Calculated properties

NaLuRuH6 (space group #216), V_Lu^0, 36-atom host supercell; DFT-PBEsol; net spin magnetisation per cell 3 μB; highest spin magnetic moment among all atomic sites 0.539 μB
(0 0 1) Y2Se3 surface (space group #70), film thickness 12.1 Å; DFT-HSE06; ionization potential (IP) 5.8 eV